Simulation summary

Compound	Symmetry	System	Method	Remark	Mean electron mass [m_e]
HfMo₂O₈Zr	#10	-	DFT (PBE)	-	0.88
Ge₂S₅Sc₂	#164	-	rev-vdW-DF2	-	0.38
Hf₃SSe₅	#146	-1% biaxial strain in the (0001) plane	r²SCAN+D3(BJ)	-	0.47
InN₄Sc₂Y	#66	-	DFT (PBEsol)	-	0.27
C₈Si₇Zr	#156	-	GFN1-xTB (tight binding)	-	4.38
normal spinel Ga₂MnO₄	-	-	MS2	-	0.25
LiO₃Sb	#148	-4.5% biaxial strain in the (11-20) plane, other dimensions held	DFT (PBE)	-	0.44
InLiH2F2	R3m	at 6 GPa	DFT (PBEsol)	-	0.47
Al₄MgO₈Zn	#216	+1.5% biaxial strain in the (111) plane, other dimensions held	DFT (PBEsol)	-	0.35
HgI₄Zn	#115	-	r²SCAN+rVV10	-	0.26
InS₄SbTl₂	#111	-	DFT (PBE)	-	0.41
Rb₂Te	#194	at 3 GPa	DFT (PBE)	-	0.25
I₂SSb₂Se	#31	+1.2% uniaxial strain along [010]	PBE+D4	-	0.32
GeO₆Si₂	#21	-	optB88-vdW	-	0.54
BaO₆SrZr₂	#38	+3.6% biaxial strain in the (001) plane	r2SCAN meta-GGA	doubtful: the cell may not be fully relaxed	0.53
BBa₂Cl₁₇Zr₆	#87	+2.4% biaxial strain in the (110) plane	DFT (PBEsol)	-	1.62